Simulation summary

Within r2SCAN, Al4 Se2 Si1 Sn1 [I-4] is found to have a formation energy of -0.32 eV per atom.
Be1 H1 Sb1 Sr1 [P3m1] was studied in RPA@r2SCAN, where its formation energy equals -0.74 eV per atom.
Within PBEsol, ordered Mg0.75Cd0.25O [Pmm2] (remark: without LO-TO splitting) is found to have a maximum zone-center phonon frequency (no LO-TO splitting) of 594 1/cm.
ordered Mg0.5Cd0.5Se [I-42d] was studied in LDA, where its mean atomic volume equals 26.1 Å3/atom.
Within MACE-MPA-0 (machine-learned potential), CdZnIn4O8 [R3m] is found to have an elastic stiffness coefficient c44 of 36.18 GPa, a Voigt-Reuss-Hill Poisson ratio ν_VRH of 0.352, a speed of sound (longitudinal, polycrystalline) of 5.361 km s⁻¹, a transverse elastic wave velocity in the polycrystal of 2.563 km s⁻¹ and a θD from the mean sound velocity of 357.5 K.
Within PBEsol, Cu1 Ga1 Rh2 [Fm-3m] (same cell size and shape as Rh2CuSn) is found to have a dimensionless electron–phonon coupling λel-ph of 0.298 and a mean free path le of conduction electrons at 300 K of 8.463 nm.
Within r2SCAN, Ag2ZnSiS4 [Pc] is found to have an εs of 8.5.
ordered In0.4Ga0.6N [I-4m2] was studied in r2SCANh, where its mean atomic volume equals 12.8 Å3/atom.
Al3 P2 Sb1 [P3m1] was studied in mBEEF, where its calculated Eg (direct) equals 1.352 eV.
Ca2 Li3 [P-3m1] was studied in HSE06, where its calculated band gap equals 0.00 eV.
Within r2SCAN, Cd2 Mg1 Se5 Zn2 [I-4m2] (same cell size and shape as MgHg2Zn2Se5) is found to have a lowest zone-center optical phonon frequency (negative if imaginary) of 36.59 1/cm.
Rh3 Sb1 [P6_3/mmc] was studied in PBEsol, where its elastic stiffness coefficient c33 equals 400.9 GPa, its elastic stiffness coefficient c44 equals 42.31 GPa, its Voigt-Reuss-Hill Poisson ratio ν_VRH equals 0.358, its speed of sound (longitudinal, polycrystalline) equals 5.259 km s⁻¹, its transverse elastic wave velocity in the polycrystal equals 2.470 km s⁻¹ and its θD from the mean sound velocity equals 336.3 K.
Cd1 S5 Sr4 [I4/mmm] was studied in PBEsol, where its reciprocal of the direction-averaged inverse hole effective mass equals 0.623 m₀, its polycrystalline shear modulus in the Voigt-Reuss-Hill approximation equals 32.96 GPa, its isotropic Young's modulus in the Voigt–Reuss–Hill (VRH) scheme equals 82.55 GPa, its elastic stiffness coefficient c11 equals 96.53 GPa and its elastic stiffness coefficient c12 equals 44.41 GPa.
Within PBEsol, pyrite-type GeN2 (at 15 gigapascals) is found to have a mean atomic volume of 8.1 Å3/atom.
Mo4 Ti1 [R-3m] was studied in r2SCAN, where its lowest zone-center optical phonon frequency (negative if imaginary) equals 205.1 1/cm.
Within HISS, B1 Be1 Ga1 [F-43m] is found to have a polycrystalline shear modulus in the Voigt-Reuss-Hill approximation of 137.2 GPa, an isotropic Young's modulus in the Voigt–Reuss–Hill (VRH) scheme of 318.2 GPa, an elastic stiffness coefficient c11 of 389.2 GPa, an elastic stiffness coefficient c12 of 38.99 GPa, an elastic stiffness coefficient c44 of 116.5 GPa and a Voigt-Reuss-Hill Poisson ratio ν_VRH of 0.159.
Hg1 P2 [P6_3/mmc] was studied in rVV10, where its polycrystalline shear modulus in the Voigt-Reuss-Hill approximation equals 15.39 GPa, its isotropic Young's modulus in the Voigt–Reuss–Hill (VRH) scheme equals 39.64 GPa, its elastic stiffness coefficient c11 equals 104.7 GPa, its elastic stiffness coefficient c12 equals 24.26 GPa and its elastic stiffness coefficient c13 equals 10.67 GPa.
Hf3 P4 Sb2 Sr3 [P-1] was studied in PET-MAD-S 1.6 (machine-learned potential), where its lowest zone-center optical phonon frequency (negative if imaginary) equals 71.89 1/cm.
Within revTPSS, Ir5 Re1 [Cmmm] is found to have a mean density of states in a window of roughly ±0.4 eV centred on EF of 0.762 states/eV per atom.
Within PBE0, Pb4 S1 Se2 Te1 [R3m] (at 6 gigapascals) is found to have a lowest zone-center optical phonon frequency (negative if imaginary) of 44.32 1/cm.
Within r2SCAN, Ba2Mn4PbGe3 [Amm2] (remark: doubtful: it relaxed to a cell whose proportions differ from the given one's by over 8%) is found to have a mean density of states in a window of roughly ±0.2 eV centred on EF of 0.216 states/eV per atom, a spin polarisation of the electronic states near the Fermi level of 82.09 % and a maximum spin magnetic moment on a single atom of 4.107 Bohr magnetons.
As3 B3 Ga2 Sb2 [Imm2] (at 16 gigapascals) was studied in HSE06, where its mean atomic volume equals 16.6 Å3/atom.
Within r2SCAN+SOC, In1 Sb1 Ti1 [P4/nmm] is found to have a mean density of states in a window of roughly ±0.2 eV centred on EF of 0.830 states/eV per atom.
Within GLLB-SC, ordered Ga0.5Al0.5N [P3m1] is found to have a reciprocal of the direction-averaged inverse hole effective mass of 0.920 m₀.